crystal & space group & functional & result \\
\hline
Dy5Mg24 & I-43m & r2SCAN & distance between nearest magnesium atoms 2.86 Å; first-neighbor distance r(Dy–Mg) 3.23 Å \\
BaRuSn3 & I4mm & r2SCAN & volume-normalized absorption cross section of a small nanosphere in water (400–700 nm) 18 μm²/μm³; volume-normalized absorption cross section of a small nanosphere in water (700–1350 nm) 5.5 μm²/μm³ \\